First-principles data

At the LAK + Landauer transport level, the oxygen-containing [1-10] symmetric tilt boundary Σ11(332) in bcc molybdenum (interstitial dopant, areal concentration 1.07×10¹⁸ m⁻²) (remark: the same calculation in r2SCAN missed its lab check on pure metals' clean boundaries; may not be converged) shows an increase in resistance-area product over the clean boundary of 0.024 fΩ m², a specific resistance of 0.981 fΩ m², a mean reflection coefficient for electrons of 53.2 % and a ballistic Landauer conductance per unit area of 0.5419 ×10¹⁵ S/m².

At the one-shot HSE06 on r²SCAN+rVV10 orbitals and geometries level, a free-standing (100) film of 6 cation layers cut from monoclinic (P21/c) ZrO2 (with 1 × (O replaced by NH) on each face per 28 Å² cell) (remark: not checked against measurements) shows a specific surface energy (mean of both faces, relative to the crystal and free NH3 and H2O at 0 K) of 2.24 J/m², an energy with respect to the bulk monoclinic (P21/c) phase and isolated NH3 and H2O molecules at 0 K of 646.1 meV per cation and an E(products) − E(reactants) per O replaced by NH when the bare slab reacts with NH3 and liberates H2O of 1.066 eV.

According to r²SCAN+rVV10, the reaction AlMe3 → C3H8Al* + H* (by C-H scission; AlMe3 = trimethylaluminium) at a full inhibitor layer of acetic acid (bound by AcOH → C2H3O2* + ½ H2; 7.6 per nm²), less one molecule per cell, on bare (0001) face of ruthenium (in-plane cell area 1.57 nm²) (remark: not checked against measurements; the inhibitors move aside, over an unknown barrier) has an adsorbed-product state energy with respect to the isolated reactants of -1.17 eV.

At the r²SCAN+rVV10 level, 2D GeSe (monolayer, SnS prototype) (under -2% biaxial strain, relaxed from a polar initial structure) (remark: not checked against measurements) shows a unit-cell length along the armchair direction of 4.523 Å, a lattice constant along the zigzag direction of 3.697 Å, a geometric thickness (between the outermost planes of atomic centers) of 2.58 Å, an in-plane polar displacement of the cations along the armchair (AC) direction of 0.518 Å, an armchair component of the 2D stress (tension taken as positive) of -0.88 N/m and a σ_zigzag (2D, tension positive) of -1.57 N/m.

At the LAK ΔSCF on r²SCAN geometries level, a Hf atom (bonded to 7 O at 2.01 to 2.24 Å; 3.2 Å into the monoclinic HfO2(010) from the electrode's outer plane) in a stack of m-HfO2(010) between two Mo(110) contacts (5.6 extra O/nm²) (remark: atoms' shifts narrowly missed their lab check; one small model of the interface; the shift's zero is unsure by a few tenths of an eV; the frozen core made Hf's shifts 21% too large in test molecules) shows a Hf 4f binding energy shift relative to the average in monoclinic HfO2(010) at 3 to 5.5 Å from the metal of -0.31 eV.

According to RPBE on rescaled r²SCAN geometries, a freestanding 1.86 nm (111) film of Cu (Fm-3m, #225) (9 atomic planes, ordered array of 9 N adatoms per nm² on the upper surface, at 300 K, current flow in the [10-1] direction) (remark: not checked against measurements) has a ballistic conductance per unit width at E − E_F = -0.2 eV of 17.6 G₀/nm, a ballistic conductance per unit width at E − E_F = -0.1 eV of 18.1 G₀/nm, a ballistic conductance per unit width at E − E_F = +0.1 eV of 18.0 G₀/nm and a ballistic conductance per unit width at E − E_F = +0.2 eV of 17.3 G₀/nm.

At the scalar-relativistic r²SCAN level, a free pair of neutral lithium and xenon atoms (lowest-energy spin-unrestricted solution found) shows a total spin squared ⟨S²⟩ at an interatomic distance of 0.1 Å of 3.75, a total spin squared ⟨S²⟩ at an interatomic distance of 0.125 Å of 0.85, a total spin squared ⟨S²⟩ at an interatomic distance of 0.15 Å of 0.75, a total spin squared ⟨S²⟩ at an interatomic distance of 0.2 Å of 0.75, a total spin squared ⟨S²⟩ at an interatomic distance of 0.25 Å of 0.75 and a total spin squared ⟨S²⟩ at an interatomic distance of 0.3 Å of 0.75.

According to PW6B95-D3(BJ)//ωB97X-D3(BJ) (ωB97X-V for some structures), the reactant complex (RC) for gas-phase formation of MoO(OSiF(OSiH3)2)F3 from MoOF4 and Si(O)(OSiH3)2 (singlet; second reactant: a molecular model of a silanone, which is an Si=O; surface modeled: silica) (remark: not checked against measurements) has an enthalpy relative to the separated reactants at 298 K of -85.6 kJ mol⁻¹.

At the PBE0-D3(BJ)/SMD//B3LYP-D4 level, the Ge-Ge bond-breaking attack of OH⁻(aq) on the GeH(GeH3)2-GeH3 cluster model of germanium (with 3 extra water molecules treated explicitly, 1 mol L⁻¹ etchant, direct pathway involving no adduct) (remark: this method missed its lab check; ωB97M-V's barriers for Ge and SiGe are far above those from measured etch rates) shows a Gibbs free energy of activation ΔG‡ at 25 °C for the greatest climb from the reactants or any previously reached minimum of 113.0 kJ mol⁻¹ and a log10 k (Eyring, per bond, k in s⁻¹, 25 °C, 1 M etchant) of -7.0.

According to r²SCAN+rVV10, a single In atom adsorbed on the H-passivated Si(100)-2×1 surface with one H per dimer atom (unreacted adsorbed state) (remark: this method missed its lab check) has an E_bind vs. free atom (> 0 if bound) of 1.10 eV.

According to rev-vdW-DF2, the band of the umbrella of CH3 bonded to C (mixed with the wag of CH2 bonded to C and N; 3 modes per cell) at the reacting site after the step O-H* + Hf(NEtMe)4 → O-Hf(NEtMe)3* + HNEtMe on Ge(100)-(2×1) surface made up of H–Ge–Ge–OH dimers with all OH groups on one side of the row (1.3 nm² per periodic cell) (remark: the product may have lower forms) has an intensity-weighted mean harmonic frequency of 1350 cm-1.

According to r²SCAN on r²SCAN+rVV10 geometries, a surface O atom (bonded to H and 2 Al; donating an H bond to O; 3.4 Å below the adsorbate-free surface's top heavy atom) beside reacted HF (split into F (on Al) and H (on O)) on amorphous Al2O3 surface at a coverage of 7.2 OH per nm² (at a coverage of 0.90/nm²) (remark: one small patch, and a learned potential made the glass; the surface is metastable, as it has a lower form; other products may be lower) has a Bader charge on O in the ground state of -1.54 e and a Bader charge on core-ionised O, counting the hole's positive charge of -0.91 e.

According to r²SCAN with spin–orbit coupling, PbBa (Cmcm, #63) (geometry optimized at the r²SCAN level, axis convention c < a < b) has a ρ₀λ product along a (constant mean free path approximation) of 58.2 ×10⁻¹⁶ Ω m², a ρ₀λ product along b (constant mean free path approximation) of 186 ×10⁻¹⁶ Ω m², a ρλ along the c axis at constant λ of 39.9 ×10⁻¹⁶ Ω m² and a constant-mean-free-path ρλ (harmonic mean over the three principal axes) of 63.0 ×10⁻¹⁶ Ω m².

At the RPBE-D3//r²SCAN+rVV10 level, adsorbed CH4 on the Si0.5Ge0.5(100)-2×1 surface with singly Cl-terminated dimers (one Cl per dimer atom) (not dissociated, surface concentration 0.82E14 cm-2) (remark: not checked against measurements; one random arrangement of the alloy) shows an adsorption energy, negative when adsorption is favourable of -0.11 eV.

At the ωB97M-V/C-PCM//B3LYP-D4 level, aqueous Y-O scission with H2O2 as the etching species (no O-O cleavage, YCl2(H2O)-OY(OH)2(H2O) cluster for Y2O3) (pathway with the entering group first bound to the metal, at 1 M etchant with 3 more explicit waters) (remark: this method missed its lab check; includes the metal's uptake of water; the metal may hold too few waters; forms with a further bridge, which can be much lower, were left out) shows a ΔG_TS4 relative to the sum of the isolated reactants (Y-O scission, T = 25 °C) of -71.3 kJ mol⁻¹ and a ΔG_PC relative to isolated reactants (T = 25 °C) of -95.7 kJ mol⁻¹.

At the a mean-field microkinetic model on optB88-vdW//rev-vdW-DF2 (worse than guessing on published processes) level, thermal atomic layer deposition of RhSi from RhH(PF3)4 and then Si3H8 on the silicon-terminated RhSi(011) surface (MnP structure, b < a < c) (doses: 10 Pa for 2 s then 100 Pa for 10 s, with 5 s purges) (remark: this model missed its lab check; growth from the precursor alone may be false; no growth of RhSi, with solid SiP favoured; that may be false, as this functional puts deposition too far uphill; not yet steady) shows a net areal density of Rh atoms added per cycle at 200 °C of 0.038 atoms/nm² and a net areal density of Si atoms added per cycle at 200 °C of 0.051 atoms/nm².